First-principles data

PbSnF6 (R-3, no. 148)
functional: DFT (PBE)
density: 6.28 g cm⁻³
energy relative to the most stable decomposition products: -59 meV per atom
E_coh: 4.05 eV per atom

α-zinc aluminum sulfide
functional: HSE06+D3
ΔE_f: -1.23 eV per atom